| compound | symmetry | case | functional | remark | ¹⁴N principal hyperfine coupling constant (smallest in magnitude) [MHz] | nitrogen-14 hyperfine interaction tensor eigenvalue with the middle absolute value [MHz] | principal ¹⁴N hyperfine coupling constant of largest magnitude [MHz] | core-polarization contribution to the ¹⁴N isotropic hyperfine coupling constant [MHz] |
|---|---|---|---|---|---|---|---|---|
| wurtzite AlN | P6_3mc | Mg substituting for Al adjacent to Ge substituting for Al, charge -1, spin 1/2, about C1 symmetry, nucleus: N with 3 Al at 1.87 to 1.89 Å and 1 Ge at 2.00 Å, 2.0 Å from the atom with the most spin | HSE | this charge is never the stable one | 65.2 | 65.5 | 81.2 | -4.10 |
| cubic BN | - | Cu substituting for B, charge -1, spin 1/2, about Cs symmetry, nucleus: N with 3 B at 1.49 to 1.51 Å and 1 Cu at 1.81 Å, 1.81 Å from the atom with the most spin, mean of 2 alike | HSE | - | 1.27 | 1.41 | 15.8 | -4.25 |
| β-Si3N4 | P63/m | Al on Si's site next to Si on N's site, charge +1, spin 1/2, on the N site with 3 Si at a mean 1.73 Å, about C1 symmetry, nucleus: N with 2 Si at 1.70 to 1.71 Å and 1 Al at 1.78 Å, 2.94 Å from the atom with the most spin | HSE | this charge is never the stable one | 19.2 | 19.4 | 31.7 | -3.74 |